compound & system & theory & remark & result \\
\hline
pair of neutral Ne and Hf atoms in vacuum & lowest-lying state found, central collision (b = 0), energy in the centre-of-mass frame & scalar-relativistic CCSD(T) & not checked against measurements; lacks spin-orbit coupling, which matters here & distance of closest approach (at 1 eV) 2.099 Å; distance of closest approach (at 3 eV) 1.772 Å; distance of closest approach (at 10 eV) 1.468 Å; distance of closest approach (at 30 eV) 1.214 Å \\
an isolated pair of neutral P and Ar atoms & lowest electronic state found, head-on collision, by centre-of-mass energy & scalar-relativistic r2SCAN & not checked against measurements & distance of closest approach (at 1 eV) 2.447 Å; distance of closest approach (at 3 eV) 1.906 Å; distance of closest approach (at 10 eV) 1.508 Å; distance of closest approach (at 30 eV) 1.237 Å; distance of closest approach (at 100 eV) 0.954 Å; distance of closest approach (at 300 eV) 0.669 Å \\
pair of neutral Cl and Ti atoms in vacuum & lowest-lying state found, central collision (b = 0), energy in the centre-of-mass frame & scalar-relativistic PBE0 & not checked against measurements & distance of closest approach (at 1 eV) 1.633 Å; distance of closest approach (at 3 eV) 1.568 Å; distance of closest approach (at 10 eV) 1.422 Å; distance of closest approach (at 30 eV) 1.211 Å; distance of closest approach (at 100 eV) 0.931 Å; distance of closest approach (at 300 eV) 0.707 Å \\
pair of neutral Mg and K atoms in vacuum & lowest-lying state found, central collision (b = 0), energy in the centre-of-mass frame & scalar-relativistic Hartree-Fock & not checked against measurements & distance of closest approach (at 1 eV) 2.786 Å; distance of closest approach (at 3 eV) 2.222 Å; distance of closest approach (at 10 eV) 1.628 Å; distance of closest approach (at 30 eV) 1.267 Å; distance of closest approach (at 100 eV) 0.912 Å; distance of closest approach (at 300 eV) 0.628 Å \\
pair of neutral Ru and Ir atoms in vacuum & lowest-lying state found, central collision (b = 0), energy in the centre-of-mass frame & scalar-relativistic MP2 & not checked against measurements; lacks spin-orbit coupling, which matters here & distance of closest approach (at 30 eV) 1.382 Å; distance of closest approach (at 100 eV) 1.170 Å \\
pair of neutral Cu and Ba atoms in vacuum & lowest-lying state found, central collision (b = 0), energy in the centre-of-mass frame & scalar-relativistic CCSD(T) & not checked against measurements; less sure, as one determinant describes the pair poorly & distance of closest approach (at 3 eV) 1.893 Å; distance of closest approach (at 10 eV) 1.633 Å; distance of closest approach (at 30 eV) 1.378 Å; distance of closest approach (at 100 eV) 1.102 Å \\
pair of neutral Ar and Se atoms in vacuum & lowest-lying state found, central collision (b = 0), energy in the centre-of-mass frame & scalar-relativistic r2SCAN & not checked against measurements & distance of closest approach (at 1000 eV) 0.527 Å; distance of closest approach (at 3000 eV) 0.3534 Å \\
pair of neutral P and Cl atoms in vacuum & lowest-lying state found, central collision (b = 0), energy in the centre-of-mass frame & scalar-relativistic ωB97M-V & not checked against measurements & distance of closest approach (at 1000 eV) 0.4284 Å; distance of closest approach (at 3000 eV) 0.2633 Å \\
pair of neutral Br and Ag atoms in vacuum & lowest-lying state found, central collision (b = 0), energy in the centre-of-mass frame & scalar-relativistic r2SCAN & not checked against measurements & distance of closest approach (at 1 eV) 1.834 Å; distance of closest approach (at 3 eV) 1.754 Å; distance of closest approach (at 10 eV) 1.594 Å; distance of closest approach (at 30 eV) 1.384 Å; distance of closest approach (at 100 eV) 1.126 Å; distance of closest approach (at 300 eV) 0.900 Å \\
pair of neutral Be and Nb atoms in vacuum & lowest-lying state found, central collision (b = 0), energy in the centre-of-mass frame & scalar-relativistic MP2 & not checked against measurements & distance of closest approach (at 1 eV) 1.766 Å; distance of closest approach (at 3 eV) 1.582 Å; distance of closest approach (at 10 eV) 1.268 Å; distance of closest approach (at 30 eV) 1.017 Å; distance of closest approach (at 100 eV) 0.765 Å; distance of closest approach (at 300 eV) 0.543 Å \\
pair of neutral S and Mn atoms in vacuum & lowest-lying state found, central collision (b = 0), energy in the centre-of-mass frame & scalar-relativistic PBE0 & not checked against measurements & distance of closest approach (at 1000 eV) 0.4655 Å; distance of closest approach (at 3000 eV) 0.3082 Å \\
pair of neutral Mn and Xe atoms in vacuum & lowest-lying state found, central collision (b = 0), energy in the centre-of-mass frame & scalar-relativistic Hartree-Fock & not checked against measurements & distance of closest approach (at 1000 eV) 0.623 Å; distance of closest approach (at 3000 eV) 0.4447 Å \\